First-principles data

We ran r2SCAN meta-GGA on ordered MgTe0.2Se0.6S0.2 in P21, monoclinic and found that its density is 3.21 g/cm³, its energy above competing phases is 16 meV/atom and its cohesive energy is 3.55 eV/atom. We ran r2SCAN meta-GGA on beta-Rb2C2O4 and found that its density is 3.35 g/cm³, its energy above competing phases is 29 meV/atom and its cohesive energy is 5.18 eV/atom.